Au5Sc (C2/m, no. 12), (010)-oriented surface, 6.1-Å-thick slab by MS1 (remark: doubtful: it includes the strain energy of another functional's geometry) -> γ_surf 1.23 J m⁻²
AuY3Zn2 (P-3m1, no. 164) by DFT-PBEsol -> bulk modulus 76 GPa
MgNiRh2 (I-4m2, no. 119), neutral Rh monovacancy (V(Rh)) (site 2 of 2), supercell size: 32 atoms, reference: pure elements by DFT-r2SCAN -> E_f 1.37 eV
Ba3MoO6 (C2/m, no. 12), Sr on the Ba site (Sr(Ba)) (6-fold site), 1 of 12 replaced by DFT-HSE06 (remark: doubtful: it includes the strain energy of another functional's geometry) -> substitution energy -0.67 eV